Computed values

We ran r2SCAN on InSiTe3 (P-31m) (under uniaxial strain of -2.4% in the [1-100] direction, other dimensions fixed) and found that its calculated electronic band gap is 0.7 eV.